Calculated properties

Task: estimate the WC result for a neutral oxygen monovacancy (VO) (next to 1 W) in Ba3Sc2WO9 (P-3m1) (simulation box of 30 atoms).
Answer: computed width of the largest electronic gap close to E_F 1.752 eV and computed ε(lowest unoccupied) − ε(highest occupied) 0.000 eV

Task: estimate the HSE06 result for the (10-10) surface of La3CoGa3Ge2 (P-62m) (6.2 Å film) (remark: doubtful).
Answer: E_vac − E_F 2.97 eV

Task: estimate the HSE06 result for a substitutional gold impurity at the magnesium site (AuMg) in MgTi4InC2 (P-6m2) (1/4 substitution) (remark: doubtful: it includes the strain energy of another functional's geometry).
Answer: substitutional energy -0.97 eV

Q: What does PBEsol give for the (11-20) surface plane of Pb2CGe (R3m) (4.0 Å thick layer)?
A: The electron affinity is 4.00 eV.

Q: What does r2SCAN give for a neutral platinum monovacancy (VPt) (9-fold site) in LaPt3Sb (I4mm) (25-atom simulation cell, with respect to the elemental phases)?
A: The formation energy E_f is 1.77 eV.

Task: estimate the MACE-MPA-0+D3(BJ) (machine-learned potential) result for Sr2PbSnO6 (P2_1/c).
Answer: B_0 131 GPa

Q: What does r2SCAN give for a substitutional sulfur impurity at the chlorine site (SCl) in a sheet of lithium hafnium chloride (1/24 substitution)?
A: The net μ_spin per cell is 1 μB and the highest spin moment of any atom is 0.656 μB.

Task: estimate the r2SCAN result for the (11-20) surface plane of MoRu4Co (P-6m2) (6.7 Å thick layer).
Answer: magnetization M 0.61 Bohr magnetons per atom

Q: What does optB88-vdW give for Ta2Mo3 (P4/mmm) (remark: doubtful: it includes the strain energy of another functional's geometry)?
A: The ΔE_f is -0.18 eV/atom.

Task: estimate the HSE06 result for the (11-20) surface plane of RbNaHg2Br6 (R-3) (7.1 Å thick layer) (remark: doubtful: the cells may differ in a second way, such as a distortion that only some of them made, so their differences needn't come from the stated change).
Answer: computed minimum direct band gap 3.745 eV

Q: What does r2SCAN+SOC give for a substitutional antimony impurity at the cadmium site (SbCd) in chalcopyrite cadmium silicon phosphide (1/8 substitution)?
A: The computed ε(lowest unoccupied) − ε(highest occupied) is 0.000 eV.

Q: What does r2SCAN+rVV10+SOC give for a substitutional indium impurity at the hafnium site (InHf) in hafnium disilicide (C2/c) (1/10 substitution)?
A: The substitutional energy is 5.05 eV.